Task: estimate the r2SCAN+SOC result for Co₃Sn₇ (Im3̄m).
Answer: DOS within ~0.4 eV of E_F 0.417 states/eV per atom

Q: What does OFR2 give for ordered Ag₂CdSi₀.₅Ge₀.₅S₄ (Pm) (remark: doubtful: it includes the strain energy of another functional's geometry)?
A: The formation enthalpy is -0.46 eV/atom.

Task: estimate the PET-OMAD-S (machine-learned potential) result for Ba₂Sr₃Ca (Amm2).
Answer: mean atomic volume 52.1 Å3/atom

Task: estimate the GGA-PBEsol result for EuSeS (Cm).
Answer: mean Se NN distance 2.531 Å and mean S NN distance 2.494 Å

Q: What does HSE give for ordered Cs₀.₅K₁.₅LiSb (Pm)?
A: The K₂LiSb–Cs₂LiSb mixing energy (Cmcm endmembers as reference) is 11.01 meV per atom.

Task: estimate the r²SCAN result for a neutral aluminum-site vacancy (next to 1 Ag, 8 Al, 1 Cu and 2 W) in W₂AgCuAl₈ (P312) (36-atom supercell, elemental reference states).
Answer: formation enthalpy 1.91 eV

Task: estimate the r²SCAN result for Cu₂MnSiS₄ (I4̄2m).
Answer: a 5.349 Å and lattice constant c 10.26 Å

Task: estimate the r²SCAN result for the ordered Sr₀.₈Ca₀.₂O (110) surface (I4/m) (22.6-Å-thick slab).
Answer: surface energy σ 1.01 J/m^2